Cd4TeSeS2 (I-42m, No. 121), F-on-Te substitution | r2SCAN+rVV10 with HSE06 band edges | ε(+/−) − E$_{v}$ 1.45 eV | E$_{c}$ − ε(+/−) 0.15 eV
Sr$_{3}$GaRhO$_{6}$ (R$\bar{3}$c), (11$\bar{2}$0) surface, 2 Sr termination above 2 O, from the bulk band edges | DFT (r2SCAN) | electron affinity -0.16 eV
MgCu$_{2}$ (Fd$\bar{3}$m), (100) surface, half a plane of Cu termination above Mg | DFT (r2SCAN) | direction-averaged surface stress (tensile positive) 0.7 N/m
Si, Ta migration by the interstitial mechanism, diamond-cubic, charge 0, unpaired electrons: 1 | DFT (r2SCAN) (remark: If the spin changes on the way, to 3 unpaired electrons, the barrier in r2SCAN could be as low as 2.43 eV; If the spin changes on the way, to 3 unpaired electrons, the barrier in HSE06 could be as low as 2.36 eV) | migration energy for three-dimensional diffusion 2.57 eV
MgSnN$_{2}$ (magnesium tin nitride) (I$\bar{4}$2d), Sb substitutional on Sn, reservoirs: phases into which the host would decompose | r2SCAN with HSE06 band edges | formation energy E$_{f}$ of the defect with charge +1 for a Fermi level at the top of the valence band -1.26 eV | formation energy E$_{f}$ of the defect with charge 0 for a Fermi level at the top of the valence band 0.89 eV
Mg$_{3}$ZnO$_{4}$ (P$\bar{4}$3m), (210) surface, Zn (out of MgZn) termination above half a plane of O, half a plane of Mg and 2 O, from the bulk band edges | DFT (r2SCAN) | electron affinity 2.47 eV
wurtzite beryllia (P6$_{3}$mc), complex formed by a vacancy on the Be sublattice and a B substitutional on Be | hybrid DFT (HSE06) | ε(2+/+) − E$_{v}$ 0.37 eV | E$_{c}$ − ε(2+/+) 9.21 eV | ε(+/0) − E$_{v}$ 1.19 eV | E$_{c}$ − ε(+/0) 8.38 eV | ε(0/−) − E$_{v}$ 1.87 eV | E$_{c}$ − ε(0/−) 7.71 eV
Cu$_{4}$Ge$_{3}$SiO$_{12}$ (Pmm2) | r2SCAN+rVV10 | layer-to-layer distance in the crystal 4.80 angstrom | distance of closest approach between atoms of different layers 2.67 angstrom
Y$_{11}$Nb$_{3}$O$_{24}$ (P1), ($\bar{1}$12) surface, O termination above 5 O, from the bulk band edges | DFT (r2SCAN) | IP 6.49 eV
Ca2Mg2GeSi (P4mm), interstitial H | hybrid DFT (HSE06) | ε(0/−) − E$_{v}$ 0.01 eV | E$_{c}$ − ε(0/−) 0.48 eV
C$_{12}$H$_{8}$CuN$_{4}$O$_{2}$ (P2$_{1}$) | r2SCAN+rVV10 | overall nucleus-to-nucleus thickness of the 2D sheet 9.29 angstrom | layer-to-layer distance in the crystal 7.88 angstrom | distance of closest approach between atoms of different layers 2.52 angstrom
BaZrO$_{3}$ (BZO) (R$\bar{3}$c), vacancy on the O sublattice | r2SCAN with HSE06 band edges (remark: further charges may be stable) | ε(2+/+) − E$_{v}$ 3.30 eV | E$_{c}$ − ε(2+/+) 1.41 eV | ε(+/0) − E$_{v}$ 4.26 eV | E$_{c}$ − ε(+/0) 0.44 eV